Computed values

[ωB97M-V//ωB97X-D3(BJ)] removal of one sulfur atom from an isolated WSF₂ molecule to leave WF₂ (remark: not checked against measurements; a ground state's spin is unsure): bond cleavage energy at 0 K = 5.10 eV
[r²SCAN] cubic Cu (copper) (space group Fm3̄m), unsupported Ø 1.02 nm nanowire with [110] axial orientation, made, 18-atom repeat unit, axial transport at 300 K, atomic-sphere projection: ballistic conductance fraction at undercoordinated sites = 68.0 %
[r²SCAN-D4//ωB97X-D3(BJ)] gas-phase dissociative ionization e⁻ + MoCpCl(CO)3 → MoCl(CO)3 + Cp⁺ + 2 e⁻ (remark: not checked against measurements): reaction threshold energy from thermochemistry at 0 K = 11.32 eV
[r²SCAN] interstitial Na atom in normal-density a-SiO₂ generated by bond switching, q = 0, cell-to-cell mean (remark: not checked against measurements; the glass is a bond-switching model; charge or spin leaves the guest in some cells): energy barrier to migrate 10 Å from the most stable site = 0.31 eV
[scalar-relativistic Hartree-Fock] an isolated pair of neutral Nb and Sn atoms, lowest electronic state found, head-on collision, by centre-of-mass energy (remark: not checked against measurements): r_min(E = 1000 eV) = 0.702 angstrom, r_min(E = 3000 eV) = 0.4981 angstrom
[transition-state theory on optB88-vdW//r²SCAN+rVV10] W (110), bare, reaction MoCl5 → MoCl4* + Cl* at a full inhibitor layer of isopropanol (bound by iPrOH → C3H7O* + ½ H2; 4.0 per nm²), less one molecule per cell,, surface cell area 1.48 nm², p = 10 Pa (remark: not checked against measurements; from a constrained structure, not a true saddle; the inhibitors move aside, over an unknown barrier; with estimated vibrations): base-10 logarithm of the reactive sticking coefficient, 400 °C = 0.0
[r²SCAN+rVV10] P21/c monoclinic phase of ZrO₂ with Sr dopants at 9.38% of cation sites and charge-neutralizing O vacancies at 4.69% of sites, zero stress, one Zr₂₉Sr₃O₆₁ special quasirandom structure (SQS): effective coordination number of Sr = 6.4, average bond distance of Sr to its bonded neighbors = 2.430 angstrom, effective coordination number of Zr = 6.4, average bond distance of Zr to its bonded neighbors = 2.133 angstrom, effective coordination number of O = 3.3, average bond distance of O to its bonded neighbors = 2.142 angstrom
[scalar-relativistic CCSD(T)] pair of neutral Ca and Zr atoms in vacuum, lowest electronic state found, relative to the separated-atom limit (remark: not checked against measurements): E_int at R = 0.4 Å = 2721.0 eV, E_int at R = 0.45 Å = 1936.7 eV, E_int at R = 0.5 Å = 1425.7 eV, E_int at R = 0.6 Å = 832.4 eV, E_int at R = 0.7 Å = 512.7 eV, E_int at R = 0.8 Å = 322.6 eV
[ωB97M(2)//PBE0-D3(BJ)] gas-phase reaction Ga(OAc)3 → Ga(OAc)2 + OAc (remark: not checked against measurements): BDE at 298 K = 454.4 kJ mol⁻¹
[DLPNO-CCSD(T)/CBS//B3LYP-D4 plus ωB97M-V/SMD solvation] splitting of the silicon model compound Si(OH)₃-SiH₃ at the Si-Si bond by HF in water, 1 further explicit water, etchant at 1 mol/L, an alternative to the lowest path found, associative path (remark: this method missed its lab check): effective activation Gibbs energy at 25 °C (maximum rise above the lowest preceding minimum, reactants included) = 109.3 kJ mol⁻¹
[LAK on r²SCAN geometries] a-In₂O₃, In atom (bonded to 6 O; 2.90 Å from the defect) at interstitial H (charge -1; as a hydroxyl; nearest metals In at 2.6 Å, In at 2.7 Å, In at 2.8 Å, In at 2.9 Å and In at 3.0 Å) (remark: such values missed their lab check, which had only other elements; a learned potential made the glass; metals trap two of the electrons, and in HSE06 such forms are almost never as stable as charge +1; includes a lasting rearrangement of the glass; the sign means little, as η is near 1): C_Q(¹¹⁵In) = 186 MHz
[rev-vdW-DF2] C5H4CH3(ads) layer on the Ir(211) slab, slab area 1.82 × 10⁻¹⁴ cm² per cell (remark: not checked against measurements; a forced packing, past saturation): adlayer formation energy per adsorbate at 3.8/nm², with gaseous CH₄ and H₂ as reference states = 5.00 eV, adlayer formation energy per adsorbate at 4.4/nm², with gaseous CH₄ and H₂ as reference states = 5.77 eV
[B3LYP-D4/C-PCM with 12 explicit outer waters] aqueous [Mo(OH)(H2O)5]²⁺, octahedral, quartet: mean molybdenum–oxygen distance for coordinated OH⁻ = 2.063 angstrom, mean Mo–O(aqua) distance = 2.159 angstrom, average number of solute–outer water hydrogen bonds with the solute as donor = 10.3, average number of hydrogen bonds accepted from outer-sphere water molecules = 4.3
[DFT-LDA] Hf-doped SrTiO₃ perovskite (1 Hf replacing Ti per 4 f.u.), (110) epilayer with +2% strain along both in-plane directions, space group P1, referred to pseudocubic axes a ≤ b, monodomain, constant strain, 0 K (remark: the same calculation in r2SCAN+rVV10 missed its lab check; for one orientation of the dopants; the cell is polar, so this may be a frozen ferroelectric's response; omits the quantum motion that keeps real SrTiO3 non-polar): static relative permittivity εr (lowest principal value) = 47.9, second-largest principal static dielectric constant = 93.9, maximum principal static relative permittivity = 146
[r²SCAN] amorphous InGaZnO₄ cooled from the melt at 3 K/ps, O atom (bonded to 2 In, 1 Ga and 1 Zn; to 2 In and 1 Zn without the defect; 2.82 Å from the defect) at an O vacancy holding two H (charge +2; as one H on metal and a hydroxyl; the missing O was bonded to 3 In and 1 Zn; nearest metals In at 2.1 Å, In at 2.1 Å, In at 2.6 Å, Zn at 2.7 Å and Ga at 3.2 Å) (remark: not checked against measurements; a learned potential made the glass; without the cell's charged background, about 0.2 eV higher per unit of positive charge; with the core hole its sign may differ): initial-state O 1s core-level shift (CLS) from the mean O binding energy in the defect-free film = 0.05 eV, O 1s BE shift (initial state only, same atom, defective minus pristine) = 0.08 eV
[r²SCAN-D4//ωB97X-D3(BJ)] gas-phase ion-pair formation e⁻ + 1,4-C6H4(NH2)2 → C6H6N⁺ (SMILES Nc1cc[c]cc1) + NH2⁻ + e⁻, parent molecule: 1,4-diaminobenzene (remark: not checked against measurements): reaction threshold energy from thermochemistry at 0 K = 11.06 eV